First-principles data

According to HSE06 on r2SCAN geometries, a Ga atom (bonded to 4 O; 2.78 Å from the defect) at interstitial H (charge -1; as H on metal; nearest metals In at 1.9 Å, In at 1.9 Å, Ga at 2.8 Å, Ga at 2.8 Å and Zn at 3.2 Å) in am-InGaZnO4 (remark: such values missed their lab check; a learned potential made the glass; usually not the lowest form at this charge; includes a lasting rearrangement of the glass) has a gallium-71 quadrupolar coupling C_Q of -11.4 MHz.